Simulation summary

1. twinned bicrystal of MnP-type NiSi with hydrogen in the interstices of its (111) twin boundary, solute coverage 0.88 atoms/nm²: GGA-PBEsol (remark: not checked against measurements) segregation energy relative to the equivalent site in bulk NiSi (negative if bound), most stable site -0.79 eV